Calculated properties

Crystal  Space group  Case  Functional  Remark  Result
Mo3Al  Pm-3n  Ag on Mo's site  PBEsol on r2SCAN geometries  not checked against measurements  solution energy of Ag relative to bulk Ag and bulk Mo 2.36 eV
TiB2 (titanium boride)  P6/mmm  bound F–vacancy pair, with the vacancy on the B site,, F next to 3 Ti and 4 B, including the vacancy's formation, F taken from F2 gas, removed B referred to the pure element  PBEsol on rescaled r2SCAN geometries  not checked against measurements  solution energy without ZPE correction 3.75 eV; solution energy including r2SCAN zero-point energy 3.80 eV
an extra Mo atom in amorphous HfAl2O5  -  charge +4, Fermi level at mid-gap, mean over cells' lowest sites  PBEsol on r2SCAN geometries  not checked against measurements; a learned potential made the glass; the glass settled further in some cells; this method may prefer other sites  E_sol (ref. bulk Mo) 2.78 eV
NiSi2  Fm-3m  interstitial Ag  RPBE on r2SCAN geometries  not checked against measurements; it pushes an atom of Si off its site  dissolution energy of Ag, referenced to bulk Ag 3.92 eV